Calculated properties

Q: What does r²SCAN give for sulvanite-type copper tantalum sulfide?
A: The energy of formation is -0.72 eV/atom.

Q: What does r²SCAN give for a (101)-oriented surface of RbBa<sub>2</sub>Bi<sub>2</sub>O<sub>7</sub> (space group I4/mmm)?
A: The work function is 3.45 eV.

Task: estimate the r²SCAN result for MnCoGa<sub>2</sub> (space group P2<sub>1</sub>/c).
Answer: density 7.56 g/cm³, cohesive energy 3.61 eV/atom and states at Fermi level 0.35 per eV per atom

Task: estimate the r²SCAN result for a (10-10)-oriented surface of kagome iron monostannide.
Answer: surface energy 1.02 J/m2

Q: What does r²SCAN give for BaW2N4 (space group Pmm2) (no spin)?
A: The volume is 14.6 Å³/atom.

Q: What does r2SCAN+rVV10 give for WSiP<sub>3</sub> (space group P-3m1) (temperature: 300)?
A: The share of the heat-carrying phonons' scattering that is by four-phonon collisions at 300 K by the Boltzmann equation in r2SCAN is 6.0 % and the free path beyond which half of the heat is carried at 300 K by the Boltzmann equation in r2SCAN is 178.8 nm.

Q: What does phonons alone in PBEsol, with the spins held in order, at 300 K give for Ni<sub>7</sub>Pd (space group P4/mmm)?
A: The phonon-limited resistivity at 300 K is 2.17 μΩ cm and the phonon-limited mean free path of electrons at 300 K is 60.7 nm.

Q: What does r²SCAN give for the (1-10) surface of Cs4Sc2S5 (space group P-1)?
A: The ionization energy is 4.09 eV.

Q: What does Boltzmann transport with scattering in proportion to the density of states (r2SCAN's bands fitted to HSE06's, with spin-orbit coupling) give for SrMo<sub>5</sub>O<sub>8</sub> (space group P2<sub>1</sub>/c) (temperature: 900, bands: hse06)?
A: The Seebeck coefficient without doping at 900 K, with scattering in proportion to the density of states is -371 μV/K.

Q: What does r²SCAN give for Sm3VO7 (space group C2/m)?
A: The volume is 15.2 Å³/atom.

Q: What does r²SCAN give for DyTaB<sub>4</sub> (space group P6/mmm)?
A: The bulk modulus is 236 GPa.

Task: estimate the HSE06+D3 result for Y<sub>3</sub>AlS<sub>6</sub> (space group Cmc2<sub>1</sub>).
Answer: volume 21.8 Å³/atom

Task: estimate the r2SCANh result for Rb<sub>4</sub>Hf<sub>4</sub>Ge<sub>3</sub>O<sub>16</sub> (space group Pba2).
Answer: calculated band gap 4.91 eV

Task: estimate the r2SCAN+rVV10 result for AgCuZnSiTe4 (space group I-4).
Answer: net moment 0.00 μB/atom

Q: What does r²SCAN give for ScHf<sub>4</sub>N<sub>4</sub> (space group I4/m)?
A: The energy of formation is -1.75 eV/atom.

Q: What does r²SCAN give for the (001) surface of BaPbLa2Ga2O8 (space group P2/m)?
A: The ionization energy is 2.96 eV.

Task: estimate the r2SCAN+rVV10 result for KBa<sub>3</sub>Bi<sub>4</sub>O<sub>12</sub> (space group P-42m).
Answer: width of the clear window above the lowest plasmon 0.61 eV, width of the hyperbolic range of photon energy 0.01 eV, chroma C* 22, lightness L* 30, redness a* -8 and yellowness b* -20

Q: What does r²SCAN give for a (001)-oriented surface of stannite Cu<sub>2</sub>HgSiTe<sub>4</sub> (space group I-42m) (remark: may be polar)?
A: The surface energy is 0.78 J/m2.

Task: estimate the Boltzmann equation in the hybrid HSE06 result for LiNiCr(PO4)2 (space group Cm) (temperature: 300).
Answer: mean width of the phonons, as a share of their frequency, at 300 K by the Boltzmann equation in HSE06 2.03 % and share of the lattice thermal conductivity that is tunnelling between modes at 300 K by the Boltzmann equation in HSE06 4.58 %

Task: estimate the r²SCAN result for Sc2MgZrB4N2 (space group R-3m).
Answer: energy of formation -1.19 eV/atom

Task: estimate the r²SCAN result for YRh4B4 (space group P42/n).
Answer: density 8.11 g/cm³, energy above competing phases 6 meV/atom, cohesive energy 6.28 eV/atom and states at Fermi level 0.24 per eV per atom

Task: estimate the r2SCAN+rVV10 result for AgAlSe2 (space group P212121).
Answer: bulk modulus 45 GPa

Task: estimate the GGA-PBEsol result for NaZn<sub>4</sub>AuSc<sub>2</sub>O<sub>8</sub> (space group R-3m).
Answer: density 5.97 g/cm³ and energy above competing phases 31 meV/atom

Task: estimate the r²SCAN result for Cs4NiPdSbP3 (space group Imm2).
Answer: energy of formation -0.60 eV/atom